Computed values

At the v2-sregTM level, ordered Hf0.5Zr0.5IrCoIn (P-4m2, #115) ((001) plane strained biaxially by -0.8%) shows an electronic density of states near the Fermi level (within about 0.2 eV) of 0.314 states/eV per atom, a spin polarization near E_F of 88.00 % and a highest spin magnetic moment among all atomic sites of 1.171 μ_B.